Calculated properties

HISS run on T4-type C adatom (directly above a second-layer C) with a dangling bond backed by three Si, near nitrided SiO2 on the polar faces of 4H-SiC, 0.5 Å into the amorphous SiO2 from interface 1, the Si face, (0001), of 4H-SiC against nitrided SiO2, total charge -1, reaction: C-H + H in a bond of the channel → bare C + H2 (remark: one path at one site in one model; the bonds that change differ from those named; a lower spin state wasn't relaxed; the same calculation in HSE06 missed its lab check) finished: forward energy barrier = 4.71 eV, reverse reaction barrier = 0.84 eV, total-energy change from initial to final state = 3.87 eV
HSE06 run on germanium dangling bond with two Ge neighbors and one O neighbor, near the interface between Ge(001) and GeO2, 0.9 Å into the Ge from interface 1, total charge 0, reaction: Ge• + NH3 → Ge-NH2 + H (remark: one path at one site in one model; the dangling bond's spin starts on another atom; the bonds that change differ from those named; the released atom ends up bonded, not free; not checked against measurements) finished: forward energy barrier = 1.79 eV, reverse reaction barrier = 0.25 eV, total-energy change from initial to final state = 1.54 eV
r2SCAN run on N DB with two Ga back bonds and one Al back bond near the Si3N4/Al0.25Ga0.75N interfaces on the polar faces, 0.9 Å into the Al0.25Ga0.75N from interface 2, the N face, (000-1), of Al0.25Ga0.75N against Si3N4, total charge 0, reaction: N-H + H′2 → N-H′ + HH′ (remark: one path at one site in one model; not checked against measurements) finished: forward energy barrier = 2.08 eV, reverse reaction barrier = 2.08 eV, total-energy change from initial to final state = 0.00 eV
HSE06 run on a regular O atom near the interface of Al2O3 on cation-terminated In0.5Ga0.5As(001), 0.6 Å into the amorphous Al2O3 from interface 1, the upper cation-terminated (001) face of In0.5Ga0.5As against Al2O3, total charge +1, reaction: H in a bond of the channel → H on the interface's O (remark: one path at one site in one model; the bonds that change differ from those named; not checked against measurements) finished: forward energy barrier = 0.07 eV, reverse reaction barrier = 1.04 eV, total-energy change from initial to final state = -0.97 eV
r²SCAN+rVV10 run on an O vacancy near the interface of SiO2 on Si0.5Ge0.5(001) strained to Si, 0.9 Å into the Si0.5Ge0.5 from interface 1, total charge 0, reaction: Si-Si + H2O → Si-OH + H-Si (remark: one path at one site in one model; the bonds that change differ from those named; the reactants have a lower arrangement; not checked against measurements) finished: forward energy barrier = 0.32 eV, total-energy change from initial to final state = -1.17 eV
r²SCAN+rVV10 run on an O vacancy near the interface of monoclinic HfO2(001) on amorphous SiO2, 0.5 Å into the monoclinic HfO2 from interface 2, total charge 0, reaction: the O vacancy + H2 → 2 H on its cations (remark: one path at one site in one model; the start is hardly a minimum; not checked against measurements) finished: forward energy barrier = 0.02 eV, total-energy change from initial to final state = -2.49 eV
HISS run on a regular Hf-O bond near the interface of HfO2 on Si(001), 1.7 Å into the amorphous HfO2 from interface 1, the upper (001) face of Si against HfO2, total charge 0, reaction: Hf-O + NH3 → Hf-NH2 + H-O (remark: one path at one site in one model; the bonds that change differ from those named; not checked against measurements) finished: forward energy barrier = 1.49 eV, reverse reaction barrier = 0.43 eV, total-energy change from initial to final state = 1.06 eV
r2SCAN run on SiO2 on Si0.75Ge0.25(001) pseudomorphic to Si, Si dangling bond (backed by two Si and one Ge, a model of the Pb1 centre) near the interface, 1.0 Å into the Si0.75Ge0.25 from interface 1, total charge 0, reaction: Si-Cl + H2O → Si-OH + HCl (remark: one path at one site in one model; an end point may not be fully relaxed; not checked against measurements) finished: forward energy barrier = 1.18 eV, reverse reaction barrier = 0.67 eV, total-energy change from initial to final state = 0.51 eV